At the rev-vdW-DF2 level, an ordered monolayer of the amine C18H39N (R-NH2 → RNH2*, R = octadecyl) on bare CoSi2(111), ending in a Si-Co-Si trilayer (3.28 molecules/nm², 2 per cell) (remark: not checked against measurements) shows a reaction energy per molecule (from the uncoated surface and the gas, negative if favourable) of -2.30 eV, a reaction energy per area (from the uncoated surface and the gas, negative if favourable) of -7.5 eV/nm² and a work function of the uncoated surface of 5.32 eV.
At the transition-state theory on r²SCAN+rVV10 level, the reaction O-Co(C5H5)* + H2O2 → O-Co(OOH)* + CpH (co-reactant's ligand exchange; following O-H* + CoCp2 → O-Co(C5H5)* + CpH; the grafted Co is bonded to one O and one OH of the surface) on alpha-cristobalite SiO2 (101) surface, single silanol coverage 4.9 /nm² (lateral cell area of 1.63 nm²) (remark: this method missed its lab check on barriers; a lower path may exist; a spin crossing wasn't calculated; the products lie above the transition state; the reference surface isn't in its lowest form; the reference surface relaxed to a lower form; the surface rearranged as it relaxed) shows a log10 of the rate constant of crossing the barrier in s⁻¹ (from the adsorbed state, 300 °C) of 7.2 and a log10 of the rate constant of crossing the barrier in s⁻¹ (from the adsorbed state, 400 °C) of 8.2.
At the HSE06 at r²SCAN's lattice level, Zr substituting for Hf next to the H interstitial in polar orthorhombic hafnia (space group Pca2_1, no. 29) (charge -1, C1 symmetry, local vibrational mode: the 2nd highest of 3) shows a harmonic wavenumber of 1353 cm-1.
According to r²SCAN, the (0001) surface of AuSn (space group P63/mmc) (NiAs-type structure, 16.8 Å slab, relaxed in the 1×1 cell, cut between atomic planes 1.40 Å apart, with Sn outermost on one side and Au on the other, on the side cut with Au outermost, for the Au atom 2.21 Å below the outermost atom) (remark: the clean faces are a reconstruction, which may need heat to form) has an outward displacement from the bulk site of 0.03 Å, a lateral displacement from the bulk site of 0.00 Å, a Bader charge of -0.42 e and a shortest Au-Au distance of 2.834 Å.
According to dielectric-dependent r²SCAN hybrid on r²SCAN geometries, Au_Ga at the perfect screw dislocation in gallium arsenide (space group F-43m, no. 216) (Burgers vector 1/2⟨110⟩, line along ⟨110⟩, core structure: glide set, reconstructed with a double period, one defect per 16.0 Å of line) (remark: the same calculation in r2SCAN missed its lab check in Si) has a binding energy to the dislocation (positive if they attract, Fermi level at mid-gap, charge 0 at the core and -1 in the bulk) of 1.09 eV.
At the r²SCAN+rVV10//rev-vdW-DF2 level, H2* → 2 H* on hfac-precovered Ru(0001) (1.9 hfac nm⁻²) (1.59 nm² cell, hfac: hexafluoroacetylacetonate) (remark: the same calculation in rev-vdW-DF2 missed its lab check on clean surfaces' barriers) shows an activation barrier from the adsorbed reactant of 0.08 eV, a reverse activation barrier from the separately adsorbed products of 0.92 eV and an energy of the transition state relative to the gas-phase reactant of -0.66 eV.
At the GGA-PBEsol level, the band of the antisymmetric La-O stretch of OH bonded to three La (mixed with the bend of OH bonded to three La; 4 modes per cell) on hydroxyl-terminated hexagonal La2O3(0001) with a surface OH density of 10.0 nm⁻² (A_cell = 1.2 nm²) (remark: such values missed their lab check in r2SCAN+rVV10; one of several forms of this termination; less sure, as it couples to atoms that were held) shows a harmonic wavenumber (intensity-weighted mean) of 382 cm-1.
According to r²SCAN, an ordered alloy formed by replacing 1 out of every 16 W atoms with Zn in tungsten (space group Im-3m, no. 229) (W15Zn (Pm-3m), neutral cell, [100] uniaxial tension with lateral and shear stresses relaxed) has a strain energy (at 1% tensile strain) of 1.9 meV/atom, a strain energy (at 2.5% tensile strain) of 11.2 meV/atom, a strain energy (at 5% tensile strain) of 41.7 meV/atom, a strain energy (at 7.5% tensile strain) of 86.6 meV/atom, a strain energy (at 10% tensile strain) of 140.2 meV/atom and a strain energy (at 12.5% tensile strain) of 197.5 meV/atom.